Computed values

Task: estimate the HSE06-D3(BJ)//r²SCAN+rVV10 result for the etch step (*Si)3SiBr + HBr(g) → (*Si)2SiBr2 + *SiH (HBr breaking the Si-Si back bond) on Si(111) terminated with one Br per outermost Si atom (1.15 nm² cell) (remark: not checked against measurements).
Answer: adsorption energy before reaction (negative if bound) -0.22 eV and reaction energy (from the separated reactants to the product) 2.23 eV